Calculated properties

formula; space group; functional; atomic volume [Å³/atom]
GaAlO₃; R3̄; HSE06; 9.0
Ti2SiC; P63/mmc; r2SCAN; 12.9